Calculated properties

Calculations on a surface F atom (bonded to 3 Hf; 3.5 Å below the adsorbate-free surface's top heavy atom; one of 2 alike) beside intact adsorbed AlEt3 on fluorinated monoclinic HfO2(-111), with 18.3 F per nm² (coverage 0.76 per nm²) with r²SCAN+rVV10 (remark: the surface is metastable, as it has a lower form; partly dissociated, with a bond stretched by over 18%; a bond of the surface opens) yield a shortest F–Hf bond length of 2.13 Å and a distance from F to its farthest bonded Hf neighbor of 2.55 Å.
Calculations on the reaction H* + H* → H2(g) (recombinative desorption) at two bonded surface atoms (Ga-H and N-H) on otherwise clean GaN(10-10), with one Sc atom in the nearest like top site that isn't bonded to the site (1.32 nm² cell) with ωB97M-V//r²SCAN+rVV10 (remark: not checked against measurements) yield an energy of reaction to the separated products of 2.06 eV, a ΔE(ads. products), pre-desorption reaction energy of 1.81 eV and a desorption energy E_des (gaseous product) of 0.26 eV.